Calculated properties

Compound, Space group, Case, experiment, Functional, Remark, Electron band mass [m₀]
Hf3Pt2NiSi3, P3m1, -, -, PBEsol, -, 1.02
CsRbMgI4, Cmcm, -, -, r²SCAN+rVV10, -, 0.46
magnesium indium gallium telluride (MgInGaTe4), I-4, -, -, r²SCAN, -, 0.44
PbCdSn2SeS3, Cm, -, -, PBEsol, doubtful: the gap is so narrow that the bands may be inverted, 0.21
zinc-blende CdTe, F-43m, -, electron mass = 0.11 m_e (298 K), GLLB-SC, -, 0.08
HgScAlSe2Te2, C2, at the lattice parameters of HgAlGaSe2Te2, -, HSE06, -, 0.23
Sc2ZnGeO5, P3m1, -, -, rev-vdW-DF2, -, 0.51
Cs2AuBi intermetallic, Cmcm, ε_biax = -3% in the (100) plane, -, PBEsol, -, 0.54